Crystal  Symmetry  Case  Functional  Remark  Overall reaction energy per removed atom [eV]
chlorinated (-111)-oriented slab of monoclinic HfO2 with 9.2 × 10¹⁴ chlorine atoms per cm²  -  reaction Hf* + 4 Cl* + 3 CF3COOH(g) → Hf vacancy + HfCl(CF3COO)3(g) + 3 HCl(g) at a top Hf atom (originally bonded to 4 O and 3 Cl), surface unit cell of 1.31 nm²  ωB97M-V//r2SCAN+rVV10  r2SCAN+rVV10 missed its lab check on which materials etch; includes the strain of a crowded layer; may include a rearrangement of the surface  1.63
bulk SrF2  Fm-3m  etch reaction SrF2(s) + HCOOH(g) → SrF(HCOO)(g) + HF(g)  ωB97M-V//r2SCAN+rVV10  only r2SCAN+rVV10 has a lab check's verdict  4.19
fluorinated m-HfO2(-111) with 18.3 F/nm²  -  reaction Hf* + 4 F* + 2 Hdmae(g) → Hf vacancy + HfF2(dmae)2(g) + 2 HF(g) (dmae = 2-dimethylaminoethoxide) at a top Hf atom (originally bonded to 6 F; already out on the surface, 6.3 Å from its lattice site), 1.31 nm² cell of a rebuilt version of the surface  HSE06-D3(BJ)//r2SCAN+rVV10  r2SCAN+rVV10 missed its lab check on which materials etch; the last uptake includes an O atom's return to its site; the surface has many rebuilt forms, and lower ones may exist; the surface is metastable, as it has a lower form  2.18
HfF4(-111)  -  reaction Hf* + 4 F* + SiH4(g) → Hf vacancy + HfHF3(g) + SiH3F(g) at a top Hf atom (originally bonded to 6 F), surface unit cell of 1.78 nm²  RPBE//r2SCAN+rVV10  r2SCAN+rVV10 missed its lab check on which materials etch  2.17
CdF2(111)  -  reaction Cd* + 2 F* + 2 Si(CH3)3(OCH3)(g) → Cd vacancy + Cd(OCH3)2(g) + 2 SiF(CH3)3(g) at a top Cd atom (originally bonded to 7 F), 1.50 nm² cell  rev-vdW-DF2//r2SCAN+rVV10  r2SCAN+rVV10 missed its lab check on which materials etch  3.52
GaF3(01-12) with one added GaF3 unit  -  reaction Ga* + 3 F* + 2 HBr(g) → GaFBr2(g) + 2 HF(g) at the added Ga atom (originally bonded to 6 F), 2.01 nm² cell  ωB97M-V//r2SCAN+rVV10  r2SCAN+rVV10 missed its lab check on which materials etch  1.70
MgCl2(10-14)  -  reaction Mg* + 2 Cl* + dmpe(g) → Mg vacancy + MgCl2(dmpe)(g) (dmpe = 1,2-bis(dimethylphosphino)ethane) at a top Mg atom (originally bonded to 5 Cl), 1.56 nm² cell  RPBE//r2SCAN+rVV10  not checked against measurements  0.61
MnCl2 bulk phase  R-3m  etch reaction MnCl2(s) + 2 CF3COOH(g) → Mn(CF3COO)2(g) + 2 HCl(g)  ωB97M-V//r2SCAN+rVV10  only r2SCAN+rVV10 has a lab check's verdict  2.72